Simulation summary

MACE-MPA-0 (machine-learned potential) gives wurtzite BP a shear modulus (Hill average) of 101.7 GPa, a Young's modulus (Hill average) of 247.4 GPa, an elastic constant C11 of 298.4 GPa, an elastic constant C12 of 93.84 GPa, an elastic constant C13 of 42.86 GPa and an elastic constant C33 of 354.8 GPa. Measurements on BP (F-43m) find a shear modulus of 136 GPa and a Young's modulus of 324 GPa.
PET-OMAD-S (machine-learned potential) predicts that SiSb2 [Pa-3] has a shear modulus (Hill average) of 19.28 GPa, a Young's modulus (Hill average) of 52.31 GPa, an elastic constant C11 of 81.56 GPa, an elastic constant C12 of 50.55 GPa, an elastic constant C44 of 22.30 GPa and a Poisson's ratio (Hill average) of 0.357.
rev-vdW-DF2 predicts that InN [P6_3/mmc] has a shear modulus (Hill average) of 34.22 GPa, a Young's modulus (Hill average) of 95.42 GPa, an energy relative to the wurtzite structure of 344.5 meV/atom and a Poisson's ratio (Hill average) of 0.394.
optB86b-vdW gives AlP [F-43m] (on the lattice of AlAs) a shear modulus (Hill average) of 43.52 GPa, a Young's modulus (Hill average) of 101.0 GPa, an elastic constant C11 of 92.83 GPa, an elastic constant C12 of 27.83 GPa and an elastic constant C44 of 52.92 GPa.
SevenNet-l3i5+D3(BJ) (machine-learned potential) gives ordered CuInSe1.5S0.5 [C2] a shear modulus (Hill average) of 17.68 GPa, a Young's modulus (Hill average) of 48.61 GPa, a Poisson's ratio (Hill average) of 0.375, a longitudinal speed of sound in a polycrystal of 3.994 km/s, a transverse speed of sound in a polycrystal of 1.788 km/s and an elastic Debye temperature of 209.7 K.
SevenNet-0 (machine-learned potential) predicts that SrAu2S4 [I4_1/a] has a shear modulus (Hill average) of 10.63 GPa, a Young's modulus (Hill average) of 29.78 GPa, an elastic constant C11 of 58.16 GPa, an elastic constant C12 of 33.73 GPa, an elastic constant C13 of 47.90 GPa and an elastic constant C33 of 111.4 GPa.
EAM (force field) gives CoPtNiAl [Pmmm] a shear modulus (Hill average) of 46.23 GPa, a Young's modulus (Hill average) of 126.4 GPa, a Poisson's ratio (Hill average) of 0.367, a longitudinal speed of sound in a polycrystal of 4.504 km/s, a transverse speed of sound in a polycrystal of 2.063 km/s and an elastic Debye temperature of 294.5 K.
SevenNet-0 (machine-learned potential) predicts that Ba2TiPbO6 [P4/mmm] has a shear modulus (Hill average) of 75.74 GPa, a Young's modulus (Hill average) of 187.2 GPa, an elastic constant C11 of 217.9 GPa, an elastic constant C12 of 65.15 GPa, an elastic constant C13 of 66.46 GPa and an elastic constant C33 of 232.4 GPa.
PET-MAD-S 1.6 (machine-learned potential) gives Zn6SeTe5 [Cm] a shear modulus (Hill average) of 24.50 GPa, a Young's modulus (Hill average) of 62.94 GPa, a Poisson's ratio (Hill average) of 0.284, a longitudinal speed of sound in a polycrystal of 3.816 km/s, a transverse speed of sound in a polycrystal of 2.095 km/s and an elastic Debye temperature of 230.4 K.
DFT (PBEsol) predicts that BaTiS3 [R3m] has a shear modulus (Hill average) of 34.78 GPa, a Young's modulus (Hill average) of 89.67 GPa, an energy relative to the Amm2 structure of -0.78 meV/atom, a Poisson's ratio (Hill average) of 0.289, a longitudinal speed of sound in a polycrystal of 5.236 km/s and a transverse speed of sound in a polycrystal of 2.851 km/s.
PET-OMat-S (machine-learned potential) gives FeCo2Ni [P-6m2] a shear modulus (Hill average) of 80.07 GPa, a Young's modulus (Hill average) of 203.9 GPa, an elastic constant C11 of 301.5 GPa, an elastic constant C12 of 145.5 GPa, an elastic constant C13 of 61.77 GPa and an elastic constant C33 of 239.2 GPa.
DFT (PBEsol) predicts that ordered Ga0.75Al0.25As [P-4m2] has a shear modulus (Hill average) of 42.32 GPa, a Young's modulus (Hill average) of 105.7 GPa, a Poisson's ratio (Hill average) of 0.249, a Vickers hardness (empirical estimate) of 6.391 GPa and a longitudinal speed of sound in a polycrystal of 5.086 km/s.
PET-OMat-S (machine-learned potential) gives Fe2Pt3Ni3 [Pmmm] a shear modulus (Hill average) of 111.3 GPa and a Young's modulus (Hill average) of 277.4 GPa.
PET-MAD-S 1.6 (machine-learned potential) gives Hf3Ta2NbC6 [C2/m] a shear modulus (Hill average) of 161.9 GPa and a Young's modulus (Hill average) of 397.4 GPa.
DFT (PBE) gives ordered Mg0.5Cd0.5S0.75Se0.25 [Cmmm] (remark: doubtful) a shear modulus (Hill average) of 38.53 GPa, a Young's modulus (Hill average) of 97.81 GPa, a Poisson's ratio (Hill average) of 0.269, a longitudinal speed of sound in a polycrystal of 5.145 km/s, a transverse speed of sound in a polycrystal of 2.891 km/s and an elastic Debye temperature of 351.7 K.
PET-OMat-S (machine-learned potential) gives VMnZn [Ama2] a shear modulus (Hill average) of 42.72 GPa and a Young's modulus (Hill average) of 114.4 GPa.
PET-OMAD-S (machine-learned potential) predicts that CdZn2S3 [P3m1] has a shear modulus (Hill average) of 26.62 GPa, a Young's modulus (Hill average) of 70.75 GPa, an elastic constant C11 of 108.0 GPa, an elastic constant C12 of 48.17 GPa, an elastic constant C13 of 44.71 GPa and an elastic constant C33 of 129.7 GPa.
PET-OMat-S (machine-learned potential) gives RuNiAl2 [P4/mmm] a shear modulus (Hill average) of 97.16 GPa, a Young's modulus (Hill average) of 245.0 GPa, an elastic constant C11 of 267.1 GPa, an elastic constant C12 of 124.3 GPa, an elastic constant C13 of 113.9 GPa and an elastic constant C33 of 297.1 GPa.
GFN1-xTB (tight binding) predicts that Si3Ge8C [Pm] has a shear modulus (Hill average) of 32.57 GPa, a Young's modulus (Hill average) of 86.25 GPa, a Poisson's ratio (Hill average) of 0.324, a Vickers hardness (empirical estimate) of 4.918 GPa, a longitudinal speed of sound in a polycrystal of 5.334 km/s and a transverse speed of sound in a polycrystal of 2.721 km/s.
SevenNet-0 (machine-learned potential) gives La2CuS4 [I4/mmm] a shear modulus (Hill average) of 26.33 GPa, a Young's modulus (Hill average) of 71.76 GPa, an elastic constant C11 of 153.9 GPa, an elastic constant C12 of 49.81 GPa, an elastic constant C13 of 58.41 GPa and an elastic constant C33 of 142.6 GPa.
SevenNet-0 (machine-learned potential) predicts that LuScSi2O7 [C2/c] (C2 order with 33% unlike pairs) has a shear modulus (Hill average) of 64.36 GPa, a Young's modulus (Hill average) of 169.1 GPa, a highest zone-centre vibration of the computed cell of 1092 cm⁻¹, a Poisson's ratio (Hill average) of 0.314, a longitudinal speed of sound in a polycrystal of 7.056 km/s and a transverse speed of sound in a polycrystal of 3.674 km/s.
GFN1-xTB (tight binding) predicts that YGa5Al2O12 [R3] has a shear modulus (Hill average) of 27.14 GPa, a Young's modulus (Hill average) of 75.99 GPa, an elastic constant C11 of 196.0 GPa, an elastic constant C12 of 128.9 GPa, an elastic constant C13 of 74.96 GPa and an elastic constant C33 of 197.8 GPa.
PET-MAD-S 1.6+D3(BJ) (machine-learned potential) gives ordered In0.5Al0.5P0.75Sb0.25 [Amm2] (Ima2 order) a shear modulus (Hill average) of 31.80 GPa, a Young's modulus (Hill average) of 82.20 GPa, a highest zone-centre vibration of the computed cell of 418.8 cm⁻¹, an energy relative to the Cmm2 order of 10.86 meV/atom, a Poisson's ratio (Hill average) of 0.293 and a Vickers hardness (empirical estimate) of 4.801 GPa.
MACE-MPA-0 (machine-learned potential) predicts that PbSi2Ge3 [C2221] has a shear modulus (Hill average) of 23.70 GPa, a Young's modulus (Hill average) of 61.95 GPa, a highest zone-centre vibration of the computed cell of 292.2 cm⁻¹ and an energy relative to the I-4m2 order of 8.853 meV/atom.
MACE-MPA-0 (machine-learned potential) gives zinc-blende Si0.5Ge0.5 [F-43m] (at 4 GPa) a shear modulus (Hill average) of 43.63 GPa, a Young's modulus (Hill average) of 114.3 GPa, an elastic constant C11 of 137.5 GPa, an elastic constant C12 of 82.11 GPa and an elastic constant C44 of 59.19 GPa.
r2SCAN meta-GGA gives cubic PbHfO3 [Pm-3m] a shear modulus (Hill average) of 93.83 GPa, a Young's modulus (Hill average) of 239.6 GPa, an elastic constant C11 of 348.0 GPa, an elastic constant C12 of 94.25 GPa and an elastic constant C44 of 76.53 GPa.
PET-MAD-S 1.6 (machine-learned potential) gives ordered In0.5Ga0.5Sb0.5As0.5 [Pmm2] a shear modulus (Hill average) of 27.97 GPa, a Young's modulus (Hill average) of 70.98 GPa, a Poisson's ratio (Hill average) of 0.269, a Vickers hardness (empirical estimate) of 4.223 GPa, a longitudinal speed of sound in a polycrystal of 3.999 km/s and a transverse speed of sound in a polycrystal of 2.249 km/s.
PBE+D3 predicts that Cs2S [P6_3/mmc] (on the lattice of Cs2Se) has a shear modulus (Hill average) of 5.63 GPa, a Young's modulus (Hill average) of 14.45 GPa, an elastic constant C11 of 20.12 GPa, an elastic constant C12 of 14.73 GPa and an elastic constant C13 of 4.40 GPa.
MACE-MPA-0 (machine-learned potential) predicts that RhCo2 [C2/m] has a shear modulus (Hill average) of 109.3 GPa and a Young's modulus (Hill average) of 279.9 GPa.
PET-OMAD-S (machine-learned potential) gives TiWCu6 [Pmm2] a shear modulus (Hill average) of 67.06 GPa, a Young's modulus (Hill average) of 177.6 GPa, a Poisson's ratio (Hill average) of 0.324, a longitudinal speed of sound in a polycrystal of 5.018 km/s, a transverse speed of sound in a polycrystal of 2.559 km/s and an elastic Debye temperature of 368.6 K.
optB88-vdW predicts that orthorhombic GeS [Pnma] has a shear modulus (Hill average) of 20.61 GPa, a Young's modulus (Hill average) of 50.52 GPa and a Poisson's ratio (Hill average) of 0.225.
rVV10 gives ZrSnS4 [P2/m] a shear modulus (Hill average) of 19.28 GPa, a Young's modulus (Hill average) of 49.23 GPa and a Poisson's ratio (Hill average) of 0.277.